Computed values

At the r2SCAN+rVV10 level, a surface Ga atom (bonded to 3 O, and to C of the adsorbate; 0.2 Å below the adsorbate-free surface's top heavy atom) beside reacted hexafluorobutadiene (split into F (on Ga) and C4F5 (on Ga and O)) on pristine β-Ga<sub>2</sub>O<sub>3</sub>(010) (θ = 0.73 nm⁻²) (remark: the surface is metastable, as it has a lower form; other products may be lower) shows a shortest Ga-O bond distance of 1.79 Å, a d<sub>max</sub>(Ga–O) of 1.97 Å and a distance from surface Ga to the bonded C atom of the adsorbate of 2.05 Å.